DFT results

Compound	Space group	Case	Method	Remark	Surface energy [J/m²]
Mg2SeTe	I-42d	(110) surface, 4.4 Å film	optB86b-vdW	doubtful: it includes the strain energy of another functional's geometry	0.46
Pd4Al	#198	(001) facet, film 9.9 angstroms in thickness	DFT (PBEsol)	-	1.87
Pb3S2Se	Immm	(100) surface, 4.2 Å film	DFT (LDA)	doubtful: it includes the strain energy of another functional's geometry	0.36
Ag7Cu2	#12	(100) facet, film 17.3 angstroms in thickness	BEEF-vdW	doubtful: it includes the strain energy of another functional's geometry	1.00
KAuCdS2	#13	(010) facet, film 16.0 angstroms in thickness	vdW-DF-C09	-	0.73
MgLaNi2As2	#164	(11-20) facet, film 8.2 angstroms in thickness	r2SCAN+rVV10	-	1.31
KInS	Cmcm	(001) surface, 6.0 Å film	PET-OMAD-S (machine-learned potential)	-	0.23
Fe4GaAl5	#123	(110) facet, film 8.2 angstroms in thickness	SevenNet-0 (machine-learned potential)	-	1.61
CuInSn	#131	(101) facet, film 3.6 angstroms in thickness	DFT (PBEsol)	-	0.66
AuAsTe	#12	(001) facet, film 13.1 angstroms in thickness	DFT (PBEsol)	-	0.28
TaNiP	#62	(100) facet, film 12.1 angstroms in thickness	HISS	doubtful: it includes the strain energy of another functional's geometry	2.88
Ti6CN3	#11	(100) facet, film 8.0 angstroms in thickness	DFT (LDA)	doubtful: it includes the strain energy of another functional's geometry	2.87
LaCu2P2	#139	(100) facet, film 7.7 angstroms in thickness	DFT (r2SCAN)	-	1.13
Pb3SnS4	#11	(010) facet, film 6.2 angstroms in thickness	PET-MAD-S 1.6 (machine-learned potential)	-	0.49
AgCu5Zn4	#123	(110) facet, film 4.2 angstroms in thickness	GAM	doubtful: it includes the strain energy of another functional's geometry	1.09
Hf3RhAu2Al3	#189	(10-10) facet, film 11.5 angstroms in thickness	DFT (PBEsol)	-	2.10